With r²SCAN+rVV10, we obtain for TiHg₆As₄Cl₇ (Pa3̄) an E_form of -0.83 eV/atom.
Calculations on VBaF₇ (P2₁/m) with DFT (r2SCAN) yield a ΔE(VB1–VB2) of 0.00 eV.
Calculations on CaSc4Ga5 (P4/mmm) with DFT (r2SCAN) yield a minimum scandium–gallium bond distance d_min of 2.88 Å and a minimum calcium–gallium bond distance d_min of 3.13 Å.
With DFT (r2SCAN), we obtain for Y4NiAg (F-43m) an electronic DOS at the Fermi energy of 0.82 per eV per atom.
Calculations on La₈Ge₃Te₄S (R3̄m) with r²SCAN+rVV10 yield a Vzz(Ge) of 1.07 ×10²¹ V/m², a ηQ(Ge) of 0.92, an absolute value of the nuclear quadrupole coupling constant of germanium of 5.05 MHz, a highest zero-field quadrupole resonance frequency of the Ge nuclei of 0.782 MHz, a Vzz(S) of 0.40 ×10²¹ V/m² and a ηQ(S) of 0.00.
Calculations on YCe₃La₄N₈ (R3̄m) with DFT (r2SCAN) yield a number of 4f electrons per cerium atom in filled states of 1.0, an occupied Ce 4f band centre relative to EF of -1.11 eV, a number of 4d electrons per yttrium atom in filled states of 1.3, an occupied Y 4d band centre relative to EF of -2.52 eV, a number of 2p electrons per nitrogen atom in filled states of 4.0 and an occupied N 2p band centre relative to EF of -2.54 eV.
With r²SCAN+U, we obtain for CoLi₄GeO₆ (C2) a Co local moment of 0.96 μ_B.
Calculations on ordered Cs₀.₅Li₀.₅F (C2/c) with DFT (r2SCAN) yield a dE_g/dP of 189 meV/GPa, a calculated dE_g/d ln V of -6.02 eV, a calculated derivative of the smallest direct gap with respect to ln V of -6.20 eV and a K of 31.8 GPa.